Calculated properties

Compound & Space group & Functional & non-dissociative O2 adsorption energy with the RPBE functional [eV] \\
\hline
ε-Cu3Sn (001) & Pmmn & RPBE & -0.29 \\
YRhIn5 (112) & P4/mmm & RPBE & -2.59 \\
MnPd2 (131) & Cmmm & RPBE & -0.84 \\
Pd3Ag5 (10-11) & R-3m & RPBE & -0.28 \\